With DFT-PBE, we obtain for β-Zn2V2O7 (space group C2/m) a mean distance from the V site to its 4 nearest neighbours of 1.730 Å.

Calculations on HfV2O6 (space group C2) with DFT-PBEsol yield a mean distance from the V site to its 4 nearest neighbours of 1.766 Å.

Calculations on V4GeSn3 (space group Cm) with DFT (r2SCAN) yield a mean distance from the V site to its 4 nearest neighbours of 2.525 Å.